We ran HISS on the (110) surface plane of HfO2 (hafnium(IV) oxide) (space group Pca2_1, No. 29) (3.6 Å film) and found that its computed energy band gap is 6.40 eV. As measured, bulk HfO2 (amorphous) has a band gap of 5.7 eV (electron energy loss spectroscopy).
When a sheet of ZrTiSnS6 (space group R3) (1 layer) is calculated with HISS, the computed energy band gap is 1.74 eV.
When SnAl2IBr5 (space group P1, No. 1) is calculated with r²SCAN+D3(BJ), the computed energy band gap is 2.56 eV.
When In2STe2 (space group Imm2, No. 44) is calculated with r²SCAN+D4, the computed energy band gap is 1.51 eV.
We ran N12-SX on the (110) surface plane of AlInAsSb (space group Pmn2_1, No. 31) (11.2 Å film) and found that its computed energy band gap is 1.66 eV.
When the (110) surface plane of ZrPbO4 (zirconium lead oxide) (space group I4_1/a, No. 88) (5.5 Å film) is calculated with r²SCAN+rVV10, the computed energy band gap is 0.79 eV.
We ran r2SCAN meta-GGA on the (11-20) surface plane of Hf2ZrVN4 (hafnium zirconium vanadium nitride) (space group R3m, No. 160) (6.3 Å film) and found that its computed energy band gap is 0.00 eV.
When a nanosheet of AgP2VS6 (space group P2/c, No. 13) (1 layer) is calculated with PBEsol+DMFT (remark: not the ground state), the computed energy band gap is 0.00 eV.
We ran HSE06 hybrid DFT on Li12Ta3BiO16 (lithium tantalum bismuth oxide) (space group R3m, No. 160) and found that its computed energy band gap is 4.35 eV.
When the (001) surface of VAlF5 (space group Immm) (3.8 Å film) is calculated with DFT (PBEsol) (remark: doubtful: the cell isn't fully relaxed), the computed energy band gap is 0.00 eV.
When the (001) surface plane of ordered Si0.5Ge0.5 (space group P4_122, No. 91) (12.5 Å film, hydrogen-capped) is calculated with HSE06 hybrid DFT, the computed energy band gap is 1.68 eV. In the lab, Si0.5Ge0.5 (alloy, amorphous) shows an optical gap of 1.43 eV (film, hydrogenated a-Si,Ge:H, about 50 at.% Ge, magnetron sputtered, Tauc plot).
We ran HSE12s on the Nb-W-Mo compound NbW3Mo6 (space group P2_1/m, No. 11) and found that its computed energy band gap is 0.00 eV.
When wolframite indium orthoniobate is calculated with HSE06 hybrid DFT, the computed energy band gap is 4.81 eV.
We ran r2SCAN meta-GGA on the (110) surface of Co4AgAl5 (space group P4/mmm) (8.0 Å film) and found that its computed energy band gap is 0.00 eV.
We ran WC on BaFeRhP2 (barium iron rhodium phosphide) (space group I-4m2, No. 119) and found that its computed energy band gap is 0.00 eV.
When the (110) surface plane of Mg4ScSe5 (magnesium scandium selenide) (space group I4/mmm, No. 139) (10.8 Å film) is calculated with HSE06 hybrid DFT, the computed energy band gap is 0.00 eV.
We ran r2SCAN meta-GGA on the (001) surface plane of CuMg2As2O8 (space group P-1, No. 2) (18.6 Å film) and found that its computed energy band gap is 1.77 eV.
We ran DFT (PBEsol) on the (110) surface plane of Sc3BiTe2 (scandium bismuth telluride) (space group I4/mmm, No. 139) (11.7 Å film) and found that its computed energy band gap is 0.00 eV.
When the (001) surface of V3Cr2 (space group I4/mmm) (14.5 Å film) is calculated with HSE06 hybrid DFT, the computed energy band gap is 0.00 eV.
When the (010) surface plane of Ir-Ni compound Ir2Ni (space group Immm, No. 71) (12.9 Å film) is calculated with optB88-vdW, the computed energy band gap is 0.00 eV.
When La5As4S (space group I4/mmm, No. 139) is calculated with HSE06 hybrid DFT, the computed energy band gap is 0.00 eV.
When TiTa3NbC4 (titanium tantalum niobium carbide) (space group Cm, No. 8) is calculated with r2SCAN meta-GGA, the computed energy band gap is 0.00 eV.
We ran r2SCAN meta-GGA on In2Ga3As2Sb3 (space group Imm2) and found that its computed energy band gap is 0.00 eV.
When V2O5 (divanadium pentoxide) (space group P2_1/c, No. 14) is calculated with N12, the computed energy band gap is 2.02 eV. When V2O5 (Pmmn) is measured, the band gap is 2.34 eV.
When a thin (110)-oriented layer of Ti-Nb-Co compound Ti2NbCo (about 8 Å thick (on the ordered crystal's own axes), with Ir for the outermost Co) is calculated with DFT (PBEsol), the computed energy band gap is 0.00 eV.
When GaCu2BS4 (space group C2, No. 5) is calculated with DFT-LDA, the computed energy band gap is 1.69 eV.
When Al4InN4As (space group I-4, No. 82) is calculated with HSE06 hybrid DFT, the computed energy band gap is 2.59 eV.
When the (001) surface plane of BaTeS3 (space group Pnma, No. 62) (16.5 Å film) is calculated with HSE06 hybrid DFT, the computed energy band gap is 2.82 eV.
We ran MN12-SX on K3NaNb4O12 (potassium sodium niobium oxide) (space group Im-3m, No. 229) and found that its computed energy band gap is 3.18 eV.
We ran DSH on In5GaP6 (indium gallium phosphide) (space group Pm, No. 6) and found that its computed energy band gap is 1.43 eV.
We ran sX-LDA on the (11-20) surface plane of Ca2MgO3 (calcium magnesium oxide) (space group P-3m1, No. 164) (6.5 Å film) and found that its computed energy band gap is 3.43 eV.
When the (110) surface plane of Mn-Fe-Al compound MnFeAl2 (space group Cmcm, No. 63) (8.1 Å film) is calculated with HSE06 hybrid DFT, the computed energy band gap is 0.00 eV.